Computed values

We ran PBEsol on r2SCAN geometries on Ti_i diffusion in tungsten disilicide [I4/mmm, tetragonal] (remark: not checked against measurements; may not be converged with the cell's size) and found that its solution energy at the highest saddle (against bulk Ti) is 7.57 eV. We ran r²SCAN on Zn_i diffusion in molybdenum disilicide [I4/mmm, tetragonal] (remark: not checked against measurements; may not be converged with the cell's size) and found that its solution energy at the highest saddle (against bulk Zn) is 7.06 eV. We ran PBEsol on r2SCAN geometries on Co migration by the interstitial mechanism in Ta [Im-3m] (remark: not checked against measurements) and found that its solution energy at the highest saddle (against bulk Co) is 2.65 eV. We ran PBEsol on r2SCAN geometries on Ru_i diffusion in titanium diboride [P6/mmm, hexagonal] (remark: not checked against measurements; may not be converged with the cell's size) and found that its solution energy at the highest saddle (against bulk Ru) is 11.19 eV. We ran PBEsol on r2SCAN geometries on Ag_i diffusion in titanium [P63/mmc, hexagonal] (remark: not checked against measurements) and found that its solution energy at the highest saddle (against bulk Ag) is 3.21 eV and its energy of the true interstitial above the lowest form, where it takes a host atom's site is 0.53 eV. We ran RPBE on r2SCAN geometries on Si_i diffusion in zirconium [P63/mmc, hexagonal] (remark: not checked against measurements) and found that its solution energy at the highest saddle (against bulk Si) is 0.86 eV.